SnGeN2 (Ima2) was studied in r2SCAN, where its reciprocal of the direction-averaged inverse hole effective mass equals 0.521 mₑ. Within PBE+D3(BJ), ZrVS4 (P-6m2) is found to have a volume of 19.0 Å^3/atom. HfZr3O8 (C222) (+1.5% (100) biaxial strain) was studied in LDA, where its longest Zr bond length in the first coordination shell equals 2.151 angstrom and its out-of-plane strain ε⊥ for the (100) orientation equals -1.956 %. HfCo2 (Fd-3m) (P = 3 GPa) was studied in PBE, where its lowest zone-center optical phonon frequency (negative if imaginary) equals 104.0 cm^-1. Within MACE-MPA-0 (machine-learned potential), NdLaCo10 (Pmmm) (-1% (100) biaxial strain) is found to have a volume of 14.3 Å^3/atom. ScInGa2O6 (P-3m1) was studied in r2SCAN, where its conduction-band effective mass equals 0.32 mₑ. NbMoN2 (P-3m1) (-4.5% strain along [0001], no Poisson relaxation) was studied in LDA, where its calculated band gap equals 0.00 eV. Pb3Mg2S3Se2 (R3m) was studied in PET-OMat-S (machine-learned potential) (remark: without LO-TO splitting), where its top zone-centre optical mode equals 301 cm^-1.